{"formula": "SrCa3O4(021) surface", "sg": "Cmmm, no. 65", "xc": "the study of adsorption in HSE06+D4 (starting from r²SCAN's structures)", "energy of adsorption of fluorine from D4-corrected HSE06 [eV]": 0.932}
{"formula": "Sc3Ge4", "sg": "Cmcm, no. 63", "xc": "r²SCAN+rVV10", "volumetric mass density [g/cm³]": 5.37, "E_hull (compound itself excluded from the hull) [meV per atom]": 20, "cohesive energy per atom [eV atom⁻¹]": 4.90, "Fermi-level density of states [per eV per atom]": 0.29}